Task: estimate the DFT (PBEsol) result for triclinic Lu3SmS8 [P1, triclinic].
Answer: volume 19 Å³/atom

Q: What does optPBE-vdW give for the (001) facet of scheelite-type ScLiF4 (12.5 Å thick layer) (remark: doubtful: it includes the strain energy of another functional's geometry)?
A: The surface energy is 0.5 J/m2.

Q: What does hybrid DFT (HSE06) give for the (10-11) surface of Sr4Pt2Au [R-3m] (8.8 Å film)?
A: The work function is 2.6 eV.

Q: What does DFT (PBEsol) give for the (11-20) facet of hexagonal GaPdSc [P-6m2, hexagonal] (6.5 Å thick layer)?
A: The work function is 4.4 eV.

Task: estimate the EV93 result for tetragonal InCuMg2S4 [I-42m, tetragonal] (remark: doubtful).
Answer: hole mass (harmonic mean over directions) 1.143 m_e

Q: What does DFT (PBEsol) give for tetragonal AuTa8 [I4/mmm, tetragonal]?
A: The density of states within about 0.2 eV of the Fermi level is 0.755 states/eV per atom.

Q: What does PET-MAD-S 1.6 (machine-learned potential) give for Zr4TaN4 [I4/m]?
A: The volume is 13 Å³/atom.

Q: What does DFT (PBEsol) give for monoclinic Al3Ni7 [C2/m, monoclinic]?
A: The lowest optical phonon at the zone centre (negative if imaginary) is 109.3 cm⁻¹.

Task: estimate the AM05 result for Cd substituting for Al in In3AlAsSb3 [Pmm2] (1 in 4) (remark: doubtful: it includes the strain energy of another functional's geometry).
Answer: substitution energy 0.5 eV

Task: estimate the hybrid DFT (HSE06) result for a neutral Ge vacancy in Ti3Ge [Pm-3n] (32-atom cell, Ge-rich) (remark: doubtful: it includes the strain energy of another functional's geometry).
Answer: defect formation energy 4.5 eV

Task: estimate the hybrid DFT (HSE06) result for the (010) facet of orthorhombic ZnCdTe2 [Pmc21, orthorhombic] (7.7 Å thick layer).
Answer: ionization energy 5.7 eV

Q: What does MACE-MPA-0 (machine-learned potential) give for a hafnium-for-yttrium substitution in tetragonal Au2RhY [P4/mmm, tetragonal] (1 in every 8 substituted)?
A: The substitution energy is 0.3 eV.

Task: estimate the DFT (r2SCAN) result for the (100) facet of tetragonal PdCaBN [P4/nmm, tetragonal] (9.3 Å thick layer).
Answer: mean distance to the nearest neighbour 1.827 Å, distance between the film's outermost nuclei 7.575 Å and shortest distance between two atoms 1.327 Å

Task: estimate the r2SCAN+D3(BJ) result for MoWS2Se2 [P2/m].
Answer: energy of formation -0.9 eV/atom

Q: What does mBEEF give for stannite-type CuMn2InSe4 [I-42m]?
A: The largest spin moment on one atom is 4.369 μB.

Q: What does DFT (PBEsol) give for the (11-20) surface of PdSe [R3m] (10.6 Å film)?
A: The density of states within about 0.2 eV of the Fermi level is 0.473 states/eV per atom.

Task: estimate the rVV10 result for neutral tungsten on the niobium site (site 2 of 2) in rhombohedral WNbS4 [R3m, rhombohedral] (relative to the pure elements, supercell of 36 atoms).
Answer: defect formation energy 0.7 eV

Task: estimate the DFT (PBEsol) result for La2Pd2Ge [P4/mbm] (remark: without LO-TO splitting).
Answer: top optical phonon 170 cm-1

Task: estimate the WC result for an aluminum-for-silicon substitution in hafnon (HfSiO4) (x_Al = 25%) (remark: doubtful: the moment doesn't fit the electron count, so bands are partly filled on this k-mesh).
Answer: net spin moment of the cell 0.870 μB and largest spin moment on one atom 0.098 μB

Q: What does MACE-MPA-0 (machine-learned potential) give for the (100) facet of monoclinic Cu5Ni [C2/m, monoclinic] (3.8 Å thick layer)?
A: The surface energy is 1.6 J/m2.

Q: What does DFT (PBEsol) give for the (110) facet of L10 NiCo (8.6 Å thick layer)?
A: The surface energy is 2.8 J/m2.

Q: What does DFT (r2SCAN) give for MnNi3Ga2 [P-3m1]?
A: The bulk modulus is 162 GPa.

Q: What does DFT (r2SCAN) give for AgInBi [F-43m]?
A: The theoretical band gap is 0.0 eV.

Task: estimate the PET-OMat-S (machine-learned potential) result for the (11-20) facet of rhombohedral Cu3Ni2Ru2 [R3m, rhombohedral] (6.4 Å thick layer).
Answer: surface energy 2.1 J/m2